First-principles data

r2SCAN meta-GGA run on oxygen vacancy near the a-SiO2/a-InGaZnO4 interface (model 2), 1.2 Å into the amorphous InGaZnO4 from interface 1 (remark: one site in one model; one charge is only metastable; the defect moves or rebonds away from this site; a lower state of another sort isn't counted; an unsure charge correction; a lower structure may be missing; the same calculation in HSE06 missed its lab check) finished: transition level above valence band of amorphous InGaZnO4 (+2/+1) = 3.43 eV
TASK run on oxygen vacancy with incorporated selenium near the interface between amorphous Al2O3 and the amorphous InGaZnO4 beneath it, 0.2 Å into the amorphous InGaZnO4 from interface 1 (remark: one site in one model; the glass itself may hold the carrier; the passivant doesn't stay bonded at the defect; includes a wider rearrangement of the stack; an unsure charge correction; its depth differs with its charge; the same calculation in HSE06 missed its lab check) finished: transition level above valence band of amorphous InGaZnO4 (+6/+4) = 0.45 eV